Computed values

Within r2SCAN+rVV10, OPb4Se3 (P4/nmm, no. 129) is found to have a me* of 0.28 mₑ.